* ScRhNiIn in F-43m: DFT-r2SCAN lowest optical phonon at the zone centre (negative if imaginary) 134.3 cm⁻¹
* ZrSe3 in P21/m, +3% biaxial strain in the (001) plane, other dimensions held: GFN1-xTB (tight binding) lowest optical phonon at the zone centre (negative if imaginary) 49.02 cm⁻¹
* Fe6AlGaSi4 in I4/mmm, uniaxial [001] strain of +1.5%: PET-MAD-S 1.6 (machine-learned potential) lowest optical phonon at the zone centre (negative if imaginary) 161.8 cm⁻¹
* LaRhP in I41md, -2.4% strain along the [110] axis, no transverse cell relaxation: DFT-r2SCAN lowest optical phonon at the zone centre (negative if imaginary) 87.12 cm⁻¹
* CuGeSb in P213: DFT-PBEsol lowest optical phonon at the zone centre (negative if imaginary) 38.76 cm⁻¹
* PS2 in C2: rVV10 lowest optical phonon at the zone centre (negative if imaginary) 35.67 cm⁻¹
* InGaPBi in P3m1: WC lowest optical phonon at the zone centre (negative if imaginary) 33.31 cm⁻¹
* ScPdGa in Cmcm: DFT-PBEsol lowest optical phonon at the zone centre (negative if imaginary) 42.29 cm⁻¹, electron-phonon coupling constant λ 0.412, electrons' mean free path at 300 K 7.702 nm
* Sn3Se2I2 in C2/m: rVV10 lowest optical phonon at the zone centre (negative if imaginary) 27.99 cm⁻¹
* SrLiBi in I41md: PET-OMat-S (machine-learned potential) lowest optical phonon at the zone centre (negative if imaginary) 44.38 cm⁻¹
* Pb6S5 in C2/m, (001)-plane biaxial strain: +1%: DFT-PBEsol lowest optical phonon at the zone centre (negative if imaginary) 28.48 cm⁻¹
* greenockite (CdS), uniaxial [0001] strain of +2%: AM05 lowest optical phonon at the zone centre (negative if imaginary) 47.14 cm⁻¹
* Ta2WN3 in Cm: PET-OMAD-S (machine-learned potential) lowest optical phonon at the zone centre (negative if imaginary) 159.6 cm⁻¹
* Pd2AgSn2 in P-3m1: PET-OMAD-S (machine-learned potential) lowest optical phonon at the zone centre (negative if imaginary) 70.71 cm⁻¹
* CuAg2SnSe4 in I-4: PET-OMat-S (machine-learned potential) lowest optical phonon at the zone centre (negative if imaginary) 38.80 cm⁻¹
* Li2BaHfO4 in I-42m, keeping the Li2BaTiO4 lattice: DFT-r2SCAN lowest optical phonon at the zone centre (negative if imaginary) 134.3 cm⁻¹
* GeSi8C in R3m, (10-10)-plane biaxial strain: +1.5%: PET-OMat-S (machine-learned potential) lowest optical phonon at the zone centre (negative if imaginary) 70.36 cm⁻¹
* V2MoRe in F-43m: DFT-PBEsol lowest optical phonon at the zone centre (negative if imaginary) 211.0 cm⁻¹
* Pt3Se2 in R32: DFT-PBEsol lowest optical phonon at the zone centre (negative if imaginary) 100.6 cm⁻¹
* Co2PtNi in I4/mmm, (100)-plane biaxial strain: -3%, cell clamped out of plane: DFT-PBEsol lowest optical phonon at the zone centre (negative if imaginary) 184.9 cm⁻¹
* LiAl2S3I in Cm: DFT-r2SCAN lowest optical phonon at the zone centre (negative if imaginary) 43.13 cm⁻¹, mean electronic relative permittivity 4.094, long-wavelength refractive index (mean over directions) 2.023
* L12 TiAl3 in Pm-3m: vdW-DF3-opt1 lowest optical phonon at the zone centre (negative if imaginary) 255.8 cm⁻¹
* LiHg2BSe4 in I-4, (001)-plane biaxial strain: -1.5%: DFT-HSE06 lowest optical phonon at the zone centre (negative if imaginary) 32.56 cm⁻¹
* Mn2CoSn in F-43m, (111)-plane biaxial strain: -2%: MACE-MPA-0 (machine-learned potential) lowest optical phonon at the zone centre (negative if imaginary) 149.0 cm⁻¹
* ZrIrPdAl in F-43m: DFT-PBEsol lowest optical phonon at the zone centre (negative if imaginary) 89.06 cm⁻¹
* Al5PSb4 in R3m, at 4.5 GPa: DFT-r2SCAN lowest optical phonon at the zone centre (negative if imaginary) 38.94 cm⁻¹, mean lattice thermal conductivity at 300 K 26.69 W/(m K), lattice thermal conductivity across the c axis at 300 K 29.09 W/(m K), mean lattice thermal conductivity at 300 K with a single isotope of each element 27.11 W/(m K)
* Ca3Cd2As4 in C2/m, keeping the Ca3Cd2P4 lattice: PET-OMat-S (machine-learned potential) lowest optical phonon at the zone centre (negative if imaginary) 57.97 cm⁻¹
* Mg3V2O8 in Cmce, +3.6% uniaxial strain along [001], other dimensions held: DFT-r2SCAN lowest optical phonon at the zone centre (negative if imaginary) 140.8 cm⁻¹, mean electronic relative permittivity 3.528, long-wavelength refractive index (mean over directions) 1.878
* Al4N2PAs in P3m1, on the lattice of Ga4N2PAs: PET-OMat-S (machine-learned potential) lowest optical phonon at the zone centre (negative if imaginary) 68.39 cm⁻¹
* ScHfMo4 in F-43m, at a pressure of 5 GPa: HISS lowest optical phonon at the zone centre (negative if imaginary) 152.3 cm⁻¹
* Zr3TaV4Ge4 in I4mm: PET-MAD-S 1.6 (machine-learned potential) lowest optical phonon at the zone centre (negative if imaginary) 87.35 cm⁻¹
* Ca9Te2Se in C2/m: DFT-PBEsol lowest optical phonon at the zone centre (negative if imaginary) 43.90 cm⁻¹